Computed values

At the r2SCAN on HSE06 geometries level, a substitutional Al impurity at the Hf site next to the O vacancy in baddeleyite-type HfO<sub>2</sub> (charge +2, spin 1/2, on the O site with 3 Hf at a mean 2.08 Å, about C1 symmetry, nucleus: Hf with 6 O at 2.02 to 2.18 Å, 2.13 Å from the atom with the most spin) shows a net spin on the atom (in its Voronoi cell) of -0.015 electrons.
According to PBEsol on HSE06 geometries, N at an interstitial site in alpha-quartz SiO<sub>2</sub> [P3<sub>2</sub>21] (charge -2, spin 1/2, about C1 symmetry, nucleus: Si with 4 O at 1.68 to 1.74 Å and 1 N at 1.76 Å, 1.76 Å from the atom with the most spin) (remark: this charge is never the stable one) has a net spin on the atom (in its Voronoi cell) of -0.001 electrons.
According to r2SCAN on HSE06 geometries, the C vacancy next to H at an interstitial site in 3C-SiC [F-43m] (3C polytype, charge 0, spin 1/2, about C2v symmetry, nucleus: C with 4 Si at 1.87 to 1.89 Å, 1.87 Å from the atom with the most spin, mean of 4 alike) has a net spin on the atom (in its Voronoi cell) of 0.017 electrons.
According to PBEsol on HSE06 geometries, substitutional Zn next to F at an interstitial site in Si (charge 0, spin 1/2, about Cs symmetry, nucleus: Si with 4 Si at 2.36 Å, 3.7 Å from the atom with the most spin, mean of 2 alike) has a net spin on the atom (in its Voronoi cell) of 0.023 electrons.